Calculated properties

orthorhombic Mo3ReS6Se2 (space group #25), S_Se[0], cell size N_atoms = 24 by r²SCAN+D3(BJ) (remark: doubtful: the cells may differ in a second way, such as a distortion that only some of them made, so their differences needn't come from the stated change) -> electronic density of states near the Fermi level (within about 0.4 eV) 0.173 states/eV per atom
tetragonal NiGa5 (space group #140), Au_Ni, substituted fraction x = 1/4 by r²SCAN -> lattice parameter along the a axis 6.339 Å, unit-cell parameter c 9.760 Å, average nearest-neighbor distance at the 10-coordinate dopant site 2.709 Å, lattice volume change on a per-atom basis 3.883 %
Y3Co7Si2 (space group C2/m), Al substituting for Si, 1 in 6 by r²SCAN -> electronic density of states near the Fermi level (within about 0.4 eV) 0.715 states/eV per atom, spin polarization near E_F -32.95 %, total magnetic moment per cell 20.38 μ_B, maximum local spin moment 1.821 μ_B
hexagonal YPt2Ge (space group #194), V_Pt[0], cell size N_atoms = 32 by MGGAC -> electronic density of states near the Fermi level (within about 0.4 eV) 0.397 states/eV per atom
orthorhombic CaSn2S5 (space group #59), two-dimensional crystal, 1 layer thick by GW (G0W0 from PBEsol) -> calculated minimum direct energy gap 3.181 eV
monoclinic LuO2 (space group #12), Ca_Lu, substituted fraction x = 1/8 by optB88-vdW -> total magnetic moment per cell 1 μ_B, maximum local spin moment 0.120 μ_B
KHSeO3 (space group P-1), N substituting for O (next to 1 H and 1 Se), 1 in 12 by HSE -> lattice parameter along the a axis 5.179 Å, unit cell dimension b 5.775 Å, unit-cell parameter c 6.808 Å, average nearest-neighbor distance at the 2-coordinate dopant site 1.787 Å, lattice volume change on a per-atom basis 1.612 %
cubic MgTaRu2 (space group #225), Hf_Ta, with 12.5% hafnium by LAK -> electronic density of states near the Fermi level (within about 0.4 eV) 0.754 states/eV per atom
HfTiPt9In (space group I4/mmm) by PET-OMAD-S (machine-learned potential) -> polycrystalline shear wave velocity 2.239 km/s, Debye temperature Θ_D from the average sound velocity 299.3 K
MnPdTe4, (010) thin film, t_film ≈ 8 Å, surface ∥ parent {11-20}_hex, Fe replacing the outermost Mn by GGA-PBEsol -> electronic density of states near the Fermi level (within about 0.2 eV) 0.697 states/eV per atom, spin polarization near E_F -15.90 %, maximum local spin moment 2.693 μ_B
BaPt3 (space group R-3m) by HSEsol+SOC -> electronic density of states near the Fermi level (within about 0.2 eV) 0.448 states/eV per atom
(010)-oriented orthorhombic ordered In0.4Al0.6Sb surface (space group #44), d_slab = 11.1 Å by r²SCAN -> surface energy γ 0.48 J m⁻²
(100)-oriented tetragonal Cs2OsO2Cl4 surface (space group #139), d_slab = 10.8 Å by HISS -> CBM depth below vacuum 3.74 eV
rhombohedral ZrTiSnS6 (space group #146), two-dimensional crystal, 1 layer thick by HSE06+D3(BJ) -> VBM depth below vacuum 7.17 eV
monoclinic W3GaAl3Ge2 (space group #5), V_Al[0] (next to 3 Ga, 2 Ge and 5 W), 27-site supercell, all Δμ = 0 relative to the elemental phases by GGA-PBEsol -> formation energy E_f 2.93 eV
triclinic Sc4Ta2BC3 (space group #1) by HSEsol -> electronic density of states near the Fermi level (within about 0.4 eV) 0.304 states/eV per atom, mixing energy relative to Sc2TaC2 and Sc2TaB2 in the C2/c structure -4.700 meV atom⁻¹
cubic WO2 (space group #225), In_W, substituted fraction x = 1/8 by HSE -> electronic density of states near the Fermi level (within about 0.4 eV) 0.694 states/eV per atom
NbNiTe5 (space group P21/m), Co substituting for Ni, 1 in 4 by SevenNet-0 (machine-learned potential) (remark: doubtful: it includes the strain energy of another functional's geometry) -> substitution energy 0.00 eV
tetragonal V5RuGe2 (space group #115), Fe_Ru, substituted fraction x = 1/4 by HSE -> electronic density of states near the Fermi level (within about 0.4 eV) 0.404 states/eV per atom
rhombohedral In2S2Se (space group #166), two-dimensional crystal, 2L by LDA (remark: doubtful: the cells may differ in a second way, such as a distortion that only some of them made, so their differences needn't come from the stated change) -> orientationally averaged effective hole mass (harmonic average) 0.477 m₀
(100)-oriented zircon-type GdVO4 surface, d_slab = 7.2 Å by r²SCAN -> magnetic moment 1.17 μB per atom
trigonal Hf3ZrSb2As2 (space group #156), Sb_As[0] (next to 6 Hf), cell size N_atoms = 32 by r²SCAN -> average outward displacement of the defect's nearest neighbors 0.149 Å, largest host-atom relaxation distance 0.154 Å
orthorhombic Ti6CrMnIr4 (space group #38) by PET-OMat-S (machine-learned potential) -> bulk modulus 206 GPa
(110)-oriented cubic V3W surface (space group #225), d_slab = 8.5 Å by HSE -> work function Φ 4.91 eV
monoclinic Mg2HfTiN4 (space group #10), Hf_Ti[0], cell size N_atoms = 32 by r²SCAN -> average outward displacement of the defect's nearest neighbors 0.053 Å, largest host-atom relaxation distance 0.063 Å
(110)-oriented tetragonal TaPd5Al4 surface (space group #123), d_slab = 8.4 Å by r²SCAN -> electronic density of states near the Fermi level (within about 0.2 eV) 0.466 states/eV per atom
cubic TiPdZn2 (space group #216) by PET-MAD-S 1.6 (machine-learned potential) -> heat of formation -0.43 eV/atom
(10-10)-oriented hexagonal Ta2Fe3Co surface (space group #194), d_slab = 4.1 Å by GGA-PBEsol -> electronic density of states near the Fermi level (within about 0.2 eV) 1.524 states/eV per atom, spin polarization near E_F -25.16 %, maximum local spin moment 2.073 μ_B
monoclinic WSTe (space group #6), two-dimensional crystal, 1 layer thick by mTASK -> average electron effective mass 0.35 m₀
CaAl2Se4, (100) thin film, ~7 Å thick, indexed on the ordered crystal's axes by PBEsol+D3(BJ) -> VBM depth below vacuum 6.22 eV
triclinic PbFe2P4O14 (space group #2), Pb_Fe[0] (site 2 of 2), cell size N_atoms = 42 by DD-RSH-CAM (remark: not the ground state) -> calculated E_LUMO − E_HOMO 2.242 eV, total magnetic moment per cell 16 μ_B, maximum local spin moment 4.432 μ_B
triclinic SrCaPd2CuGe3 (space group #1) by r²SCAN -> electronic density of states near the Fermi level (within about 0.4 eV) 0.507 states/eV per atom, mixing energy relative to Ca2Pd2CuGe3 and Sr2Pd2CuGe3 in the Amm2 structure 6.228 meV atom⁻¹